Task: estimate the RPBE on r2SCAN geometries result for substitutional Re on the Ta site in amorphous Ta₅₀Si₂₀N₃₀ (average over sites) (remark: not checked against measurements; a learned potential made the glass; only 2 sites gave a value; sites were chosen for an easy hop of the host's atom).
Answer: solute–vacancy binding energy for an adjacent Ta vacancy (positive = attraction) -0.11 eV and Ea(vacancy hop) − Ea(Ta self-hop), from barrier difference minus vacancy binding -0.25 eV